According to DFT-r2SCAN, LiMoO2(PO4) [P21/c] (at 300 K) has a size of cubic forces relative to harmonic forces in per cent for classical thermal motion of 14, a Γ_4ph as a percentage of Γ_total for heat-carrying phonons of 17 and a Wigner coherence term as a percentage of total κL of 36.